ZrMn₃Pt₁₂ [P4/mmm] was studied in DFT (r2SCAN), where its Mn–Pt nearest-neighbor distance equals 2.75 Å, its nearest-neighbour Pt–Pt distance equals 2.76 Å and its Zr–Pt nearest-neighbor distance equals 2.79 Å.
Within DFT (r2SCAN), Na3H5Se4O16 [P-1] is found to have a H–O nearest-neighbor distance of 1.00 Å, a Se–O nearest-neighbor distance of 1.61 Å and a Na–O nearest-neighbor distance of 2.35 Å.
Within DFT (r2SCAN), HfFe₄Ag [F4̄3m] is found to have a nearest-neighbour Fe–Fe distance of 2.44 Å, a Fe–Ag nearest-neighbor distance of 2.89 Å and a Hf–Fe nearest-neighbor distance of 2.89 Å.
C10H6Br2 [Pnma] was studied in r2SCAN+rVV10, where its C–H nearest-neighbor distance equals 1.08 Å, its nearest-neighbour C–C distance equals 1.38 Å and its C–Br nearest-neighbor distance equals 1.88 Å.
Within DFT (r2SCAN), K2Tc3Se6 [C2/c] is found to have a nearest-neighbour Se–Se distance of 2.42 Å, a Tc–Se nearest-neighbor distance of 2.48 Å and a K–Se nearest-neighbor distance of 3.20 Å.
Within DFT (r2SCAN), HfP₂O₇ [Pnnm] is found to have a P–O nearest-neighbor distance of 1.51 Å and a Hf–O nearest-neighbor distance of 2.05 Å.
Within DFT (r2SCAN), LaAuSi [Immm] is found to have a nearest-neighbour Si–Si distance of 2.38 Å, an Au–Si nearest-neighbor distance of 2.49 Å and a La–Au nearest-neighbor distance of 3.27 Å.
CaLa₂SnN [P4/mmm] was studied in r2SCAN+rVV10, where its Ca–N nearest-neighbor distance equals 2.46 Å, its La–N nearest-neighbor distance equals 2.54 Å and its La–Sn nearest-neighbor distance equals 3.54 Å.